At the DFT-r2SCAN level, the (111) surface of IrGa2 in Fm-3m shows a surface energy of 1.02 J/m^2.
At the DFT-r2SCAN level, a CuNb<sub>5</sub>(103) slab in P4/mmm, No. 123 shows a surface energy of 2.20 J/m^2.
According to DFT-r2SCAN, a NiGeO<sub>3</sub>(0001) slab in R-3, No. 148 has a surface energy of 1.01 J/m^2.
According to DFT-r2SCAN, a GaMg<sub>2</sub>SbO<sub>6</sub>(2-1-16) slab in R3, No. 146 has a surface energy of 1.63 J/m^2.
According to DFT-r2SCAN, a Ni<sub>2</sub>As(21-31) slab in P-62m, No. 189 (spin-unpolarized) has a surface energy of 1.02 J/m^2.
At the r2SCAN+rVV10 level, a GaZnAgTe<sub>3</sub>(112) slab in Cm, No. 8 shows a surface energy of 0.41 J/m^2.
At the r2SCAN+rVV10 level, an AlGaSb<sub>2</sub>(101) slab in I-42d, No. 122 shows a surface energy of 0.85 J/m^2.
At the r2SCAN+rVV10 level, the (11-24) surface of ZrTiB4 in P6/mmm shows a surface energy of 3.51 J/m^2.